First-principles data

| formula | method | d(Hf-C) to the leaving ligand in the reactant [Å] | summed Wiberg-Mayer bond order to the departing ligand | relaxed bond force constant k_relaxed for the bond that dissociates [N/m] | Bader charge of the leaving ligand in the reactant [e] | electronic dissociation energy to unrelaxed fragments [kJ/mol] |
|---|---|---|---|---|---|---|
| gas-phase reaction HfCp2Me2 → HfCp2Me + Me | PBE0-D3(BJ) | 2.247 | 0.82 | 174 | -0.57 | 354 |
| gas-phase reaction HfPhCl3 → HfCl3 + Ph | PBE0-D3(BJ) | 2.160 | 0.88 | 229 | -0.49 | 395 |
| gas-phase reaction Hf(CH2Ph)Cl3 → HfCl3 + CH2Ph | PBE0-D3(BJ) | 2.214 | 0.73 | 164 | -0.45 | 351 |
| gas-phase reaction Hf(CF3)Cl3 → HfCl3 + CF3 | PBE0-D3(BJ) | 2.272 | 0.73 | 186 | -0.60 | 325 |